compound  system  functional  remark  result
transition state of the gas-phase reaction CoCp(CO)2 + Si(OH)(NH2)3 → Co(OSi(NH2)3)(CO)2 + CpH  triplet path; second reactant: a molecular model of a silanol on nitride; surface modeled: silicon nitride  ωB97X-D3(BJ)  another of the model's groups binds in the highest saddle, which may lie too low  d(Co–C) of the breaking bond 2.46 Å; Mayer bond order of the breaking Co–C bond 0.45; d(H–O) of the breaking bond 1.29 Å; Mayer bond order of the breaking H–O bond 0.33; Co-O distance (forming bond) 2.10 Å; Mayer's bond order for the nascent cobalt-oxygen bond 0.35
the transition state of the gas-phase protolysis CoCp(CO)2 + HCOOH → Co(HCOO)(CO)2 + CpH  singlet path  ωB97X-D3(BJ)  -  d(Co–C) of the breaking bond 2.08 Å; Mayer bond order of the breaking Co–C bond 2.16; d(H–O) of the breaking bond 1.54 Å; Mayer bond order of the breaking H–O bond 0.27; Co-O distance (forming bond) 2.72 Å; Mayer's bond order for the nascent cobalt-oxygen bond 0.15
transition state of the gas-phase reaction CoCp(CO)2 + Si(OH)4 → Co(OSi(OH)3)(CO)2 + CpH  triplet path; second reactant: a molecular model of a silanol, in a model with no Si-H; surface modeled: silica  ωB97X-D3(BJ)  -  d(Co–C) of the breaking bond 2.21 Å; Mayer bond order of the breaking Co–C bond 0.71; d(H–O) of the breaking bond 1.33 Å; Mayer bond order of the breaking H–O bond 0.29; Co-O distance (forming bond) 2.03 Å; Mayer's bond order for the nascent cobalt-oxygen bond 0.38
gaseous Co(CO)  name: carbonylcobalt  ωB97X-D3(BJ)  -  r(Co-C) 1.704 Å
the transition state of the gas-phase protolysis CoCp2 + HI → CoCpI + CpH  quartet path  ωB97X-D3(BJ)  -  d(Co–C) of the breaking bond 2.18 Å; Mayer bond order of the breaking Co–C bond 1.25; d(H–I) of the breaking bond 1.66 Å; Mayer bond order of the breaking H–I bond 0.81; Co-I distance (forming bond) 3.19 Å; Mayer's bond order for the nascent cobalt-iodine bond 0.22
transition state of the gas-phase reaction CoCp2 + SiH(NH2)3 → CoHCp + Si(NH2)3(cyclo[CHCHCHCHCH])  doublet path; second reactant: a molecular model of a hydride on nitride; surface modeled: silicon nitride  ωB97X-D3(BJ)  another of the model's groups binds in the highest saddle, which may lie too low  d(Co–C) of the breaking bond 2.40 Å; Mayer bond order of the breaking Co–C bond 0.53; d(Si–H) of the breaking bond 1.55 Å; Mayer bond order of the breaking Si–H bond 0.69; Co-H distance (forming bond) 1.80 Å; Mayer's bond order for the nascent cobalt-hydrogen bond 0.29
first-order saddle point on the gas-phase protolysis pathway from Co(CH2CHCH2)(CO)3 + HCl to CoCl(CO)3 + CH3CHCH2  singlet path  ωB97X-D3(BJ)  -  d(Co–C) of the breaking bond 2.10 Å; Mayer bond order of the breaking Co–C bond 0.85; d(H–Cl) of the breaking bond 1.50 Å; Mayer bond order of the breaking H–Cl bond 0.54; Co-Cl distance (forming bond) 2.38 Å; Mayer's bond order for the nascent cobalt-chlorine bond 0.45